Computed values

## GaN(0001), with three F for every four top Ga atoms, reaction Ga* + F* + H(Me2amd)(g) → Ga(Me2amd)* + HF(g) (Me2amd = N,N'-dimethylacetamidinate) at a top Ga atom (originally bonded to 3 N and 3 F), 1.40 nm² cell
HSE06-D3(BJ)//r2SCAN+rVV10 results
remark: not checked against measurements; the polar slab has an unscreened field
reaction energy of the ligand's uptake: -2.28 eV

## B-Nb2O5 (C2/c), Gd on Nb's site
r2SCAN with HSE06 band edges results
remark: the host's gap is unsure; the carriers probably lie mostly on the host's atoms; 4f levels left out
transition level above valence band (0/-2): 1.33 eV